Calculated properties

compound, symmetry, case, functional, WF [eV]
SrCo2Ga5, Immm, "(100) surface, 7.9 Å film", r2SCAN, 4.22